crystal, symmetry, case, functional, result
cubic Ir₂SnPb₃, No. 224, +1.5% shear deformation between [001] and [110], DFT (PBEsol), strain energy per atom 0.257 meV/atom; shear stress component 0.231 GPa
orthorhombic Rh₂PtCu₃, No. 38, +6.75% shear deformation between [100] and [010], PET-MAD-S 1.6 (machine-learned potential), strain energy per atom 20.45 meV/atom; shear stress component 7.488 GPa
orthorhombic Sr₂GeSe₄, No. 40, "biaxial ε_∥ = -2.25%, (001) plane", DFT (PBEsol), strain energy per atom 4.466 meV/atom; mean biaxial stress (tension positive) -1.159 GPa
Li2CdSnBr6, R3, "+1.5% biaxial strain in the (10-10) plane, other dimensions held", DFT (PBEsol), strain energy per atom 2.072 meV/atom; mean biaxial stress (tension positive) 0.802 GPa
orthorhombic sulfur (S), No. 20, "+1.5% biaxial strain parallel to (001), zero out-of-plane strain", r2SCAN+D3(BJ), strain energy per atom 0.506 meV/atom; mean biaxial stress (tension positive) 0.352 GPa
triclinic MgBeSn₂P₂As₂, No. 1, "+3% biaxial strain parallel to (001), zero out-of-plane strain", DFT (r2SCAN), strain energy per atom 17.76 meV/atom; mean biaxial stress (tension positive) 3.781 GPa
WN2, Fd-3m, +3.6% biaxial strain in the (001) plane, DFT (PBEsol), strain energy per atom 20.42 meV/atom; mean biaxial stress (tension positive) 3.620 GPa
Mg2CdZnO4, Cm, "+1% biaxial strain in the (001) plane, other dimensions held", DFT (r2SCAN), strain energy per atom 2.083 meV/atom; mean biaxial stress (tension positive) 2.551 GPa
rhombohedral NaDyS₂, No. 166, "biaxial ε_∥ = +1%, (112̄0) plane", MACE-MPA-0 (machine-learned potential), strain energy per atom 1.252 meV/atom; mean biaxial stress (tension positive) 0.855 GPa
delafossite ScCuO₂, No. 166, "+1.5% biaxial strain parallel to (112̄0), zero out-of-plane strain", optB88-vdW, strain energy per atom 6.035 meV/atom; mean biaxial stress (tension positive) 5.353 GPa
CuAgGeS2Te, Cm, +3% biaxial strain in the (010) plane, PET-MAD-S 1.6 (machine-learned potential), strain energy per atom 12.79 meV/atom; mean biaxial stress (tension positive) 2.941 GPa
wurtzite zinc telluride, -, "biaxial ε_∥ = -0.75%, (101̄0) plane", DFT (PBEsol), strain energy per atom 0.935 meV/atom; mean biaxial stress (tension positive) -0.720 GPa
ScAlN2, I41/amd, -1.5% biaxial strain in the (110) plane, mBEEF, strain energy per atom 8.022 meV/atom; mean biaxial stress (tension positive) -8.800 GPa
orthorhombic TiMoGe₂Si₂, No. 38, uniaxial [001] strain of -1%, CHGNet 0.3.0 (machine-learned potential), strain energy per atom 0.638 meV/atom; axial stress under uniaxial loading (tensile positive) -1.267 GPa
rhombohedral CdHgZn₂S₄, No. 160, "-4.5% uniaxial deformation along [112̄0], cell otherwise fixed", DFT (LDA), strain energy per atom 14.86 meV/atom; axial stress under uniaxial loading (tensile positive) -5.000 GPa
monoclinic LaAlSeS, No. 6, "biaxial ε_∥ = -1.6%, (001) plane", PET-OMAD-S (machine-learned potential), strain energy per atom 4.095 meV/atom; mean biaxial stress (tension positive) -1.795 GPa
monoclinic ordered Sr₀.₅Ca₀.₅O₂, No. 5, "biaxial ε_∥ = +3%, (001) plane", PET-OMat-S (machine-learned potential), strain energy per atom 9.907 meV/atom; mean biaxial stress (tension positive) 3.571 GPa
tetragonal niobium nitride (NbN), No. 109, "biaxial ε_∥ = -1.2%, (001) plane", CHGNet 0.3.0+D3(BJ) (machine-learned potential), strain energy per atom 5.009 meV/atom; mean biaxial stress (tension positive) -6.347 GPa
orthorhombic SnZn₄Se₅, No. 44, "biaxial ε_∥ = -0.5%, (001) plane", DFT (r2SCAN), strain energy per atom 0.213 meV/atom; mean biaxial stress (tension positive) -0.276 GPa
B20 CoSi, P213, +3% uniaxial strain along [111], WC, strain energy per atom 8.815 meV/atom; axial stress under uniaxial loading (tensile positive) 8.781 GPa
rhombohedral ordered Sn₀.₁Ge₀.₃Si₀.₆, No. 160, "biaxial ε_∥ = +1.2%, (0001) plane", GFN1-xTB (tight binding), strain energy per atom 2.865 meV/atom; mean biaxial stress (tension positive) 1.641 GPa
open-framework silicon (Si24), -, "biaxial ε_∥ = -0.5%, (010) plane", SCAN+rVV10, strain energy per atom 0.686 meV/atom; mean biaxial stress (tension positive) -0.972 GPa
tetragonal Cu₂AlBS₄, No. 82, "biaxial ε_∥ = +0.8%, (001) plane", DFT (PBEsol), strain energy per atom 0.819 meV/atom; mean biaxial stress (tension positive) 1.027 GPa
KAgF2, P63/mmc, -3% biaxial strain in the (11-20) plane, PET-OMat-S (machine-learned potential), strain energy per atom 5.490 meV/atom; mean biaxial stress (tension positive) -1.708 GPa